DFT results

At the PET-OMat-S (machine-learned potential) level, CaZn4Si3 in P4/mmm shows an elastic stiffness coefficient c44 of 43.53 GPa, a VRH Poisson's ratio of 0.306, a speed of sound (longitudinal, polycrystalline) of 4.912 km/s, an isotropic aggregate VS of 2.596 km/s and an elastic-constant Debye temperature TD of 329.5 K. At the hybrid DFT (HSE06) level, CuV2O6 in P-1 (+1% uniaxial strain along [001], other dimensions held) (remark: without LO-TO splitting) shows a highest Γ-point phonon frequency of 1041 cm^-1. According to hybrid DFT (HSE06), CuAgSb in F-43m has a bulk modulus B of 81 GPa. At the DFT-PBEsol level, Rb3CsH4Se4 in P1 shows a formation energy per atom of -0.7 eV per atom. At the DFT-PBEsol level, YAcNa2Te4 in P2/m shows a hole effective mass mh* harmonically averaged over directions of 0.382 m0, a G_Hill of 16.90 GPa, a Young's modulus E in the Hill approximation of 42.51 GPa, a max. Γ phonon freq. (computed cell) of 167.9 cm^-1, a VRH Poisson's ratio of 0.258 and a speed of sound (longitudinal, polycrystalline) of 3.083 km/s. At the hybrid DFT (HSE06) level, Pt2VSe4Te2 in C2/m shows a total magnetic moment per atom of 0.2 μB/atom. At the DFT (r2SCAN) level, SnMg3Se4 in I-42m shows a formation energy per atom of -1.1 eV per atom. According to PET-OMat-S (machine-learned potential), BiCdSrF in P4/nmm (ε_[110] = +2%, uniaxial) has a mean atomic volume of 26 Å3/atom. At the DFT-PBEsol level, Sn3Si2 in Imm2 shows a density of states within about 0.2 eV of the Fermi energy of 0.077 states/eV per atom, a G_Hill of 31.26 GPa, a Young's modulus E in the Hill approximation of 79.02 GPa, a VRH Poisson's ratio of 0.264, a HV (empirical estimate) of 4.720 GPa and a speed of sound (longitudinal, polycrystalline) of 4.489 km/s. At the WC level, Y2DySi6 in R-3m shows a theoretical bandgap energy of 0.0 eV. At the DFT-PBEsol level, TaNb3B3C in Cm shows a density of states within about 0.4 eV of the Fermi energy of 0.323 states/eV per atom, a G_Hill of 184.0 GPa, a Young's modulus E in the Hill approximation of 456.1 GPa, a max. Γ phonon freq. (computed cell) of 643.3 cm^-1, a VRH Poisson's ratio of 0.240 and a speed of sound (longitudinal, polycrystalline) of 7.499 km/s. At the r2SCAN+rVV10 level, mercuric cyanamide (HgCN2) in P21/c (+3% (010) biaxial strain, out-of-plane dimension fixed) shows a strain energy per atom of 7.653 meV per atom and an average in-plane stress (tensile positive) of 2.458 GPa. At the MACE-MPA-0 (machine-learned potential) level, Ru4V3Hf in P4/mmm (remark: without LO-TO splitting) shows a highest Γ-point phonon frequency of 247 cm^-1. At the DFT (r2SCAN) level, TlLaOSe2 in Aem2 shows a formation energy per atom of -1.8 eV per atom. According to DFT (r2SCAN), Zn3Be3TeSe5 in Cm has a static εr of 9. According to vdW-DF2, Ga3P2As in P63mc has a mean atomic volume of 24 Å3/atom. According to hybrid DFT (HSE06), SnGe7 in I-42m (remark: doubtful: the cell and its end members may not have kept one structure) has a ΔH_mix from the I41/amd end members Sn and Ge of 19.18 meV per atom. At the DFT-PBEsol level, MnScCsCl6 in P312 shows a formation energy per atom of -1.8 eV per atom. According to AM05, Zn3RuCu2Ti6 in Cmmm (remark: doubtful: it includes the strain energy of another functional's geometry) has a mixing energy relative to Ti2RuZn and Ti2CuZn in the P4/mmm structure of -12.36 meV per atom. At the GW (G0W0 from PBE) level, BSCl in P21/m shows a theoretical minimum direct band gap of 4.381 eV. According to hybrid DFT (HSE06), RhTaNb2 in P4/mmm has a theoretical bandgap energy of 0.0 eV. According to Tersoff (force field), Ge3Si in P-4m2 (at 2 GPa) has a mean atomic volume of 21 Å3/atom. According to PET-OMAD-S (machine-learned potential), AgBC4PN3 in R3m has a formation energy per atom of 0.5 eV per atom. At the optB86b-vdW level, GaNiFeTa in I-4m2 shows a total magnetic moment per atom of 0.4 μB/atom.